Simulation summary

At the r2SCAN level, monoclinic Rb3Sc2CrS6 [#12] shows an effective density of valence states at 300 K of 6.4e+19 per cm³, a distance to the next valence band of its spin of 0.00 eV and a distance to the valence top of the other spin of 0.03 eV.
According to r2SCAN, cubic K5(CN2)3 [#229] has a mean Bader charge (K) of 0.84 e, a mean Bader charge (C) of 1.64 e and a mean Bader charge (N) of -1.52 e.
At the r2SCAN+rVV10 level, orthorhombic CsRb2IrCl6 [#59] shows an electrons per atom (filled shells, Cl 3p) of 5.6 and a band centre from the valence band top (filled shells, Cl 3p) of -2.86 eV.
According to r2SCAN+U, Cu3Co3Te2O16 [P1] has an electron mass (at 22° from the normal to the bc plane) of 9.5 m_e, an electron mass (at 14° from [1−1−1]) of 11 m_e and an electron mass (at 18° from [01−1]) of 30 m_e.
At the r2SCAN level, orthorhombic CrGe2 [#62] shows an energy of formation of 0.1 eV/atom.
According to r2SCAN, monoclinic Na5NpO6 [#12] has an elastic constant (C11) of 113 GPa, an elastic constant (C12) of 37.8 GPa, an elastic constant (C13) of 30.0 GPa, an elastic constant (C22) of 121 GPa, an elastic constant (C23) of 27.6 GPa and an elastic constant (C33) of 119 GPa.
At the r2SCAN level, Mn3Fe4 [I4/mmm] shows an interband ε2 (0.5 eV) of 64, an interband ε2 (0.75 eV) of 66, an interband ε2 (1 eV) of 43, an interband ε2 (1.25 eV) of 38, an interband ε2 (1.5 eV) of 37 and an interband ε2 (2 eV) of 29.
At the r2SCAN level, monoclinic YScO2Te [#11] shows a distance to the next valence band of 0.53 eV.
At the r2SCAN+U level, monoclinic K3Sr2UO6 [#12] shows a net moment of 0.1 μB/atom.
At the r2SCAN+rVV10 shifted to the HSE06 gap level, monoclinic C16H12Cu2HgI4N2S [#15] shows a refractive index at long wavelengths of 2.07, an electronic permittivity of 4.27, a refractive index at 589 nm of 2.21, a birefringence at long wavelengths of 0.255, a birefringence at 589 nm of 0.330 and an onset of direct absorption at 1 per μm of 2.58 eV.
According to r2SCAN, tetragonal AgGa2Sn2 [#127] has a states at Fermi level with spin-orbit coupling of 0.41 per eV per atom.
At the r2SCAN level, cubic NpRh3H [#221] shows an absorption of a small sphere in water (400 to 700 nm) of 11 μm²/μm³ and an absorption of a small sphere in water (700 to 1350 nm) of 5.9 μm²/μm³.
At the r2SCAN level, orthorhombic Ti3PdPt2ZnIn2 [#38] shows a states at Fermi level with spin-orbit coupling of 0.29 per eV per atom.
According to HSE06, K3PmTb2Se6 [C2/m] (remark: 4f levels left out) has a calculated band gap of 2.7 eV.
At the HSE06 level, monoclinic TaOCl2 [#12] shows a calculated band gap of 1.8 eV.
At the r2SCAN+U level, monoclinic K4AcPu3O12 [#12] shows a net spin moment (with spin-orbit coupling) of 6.64 μB per formula unit.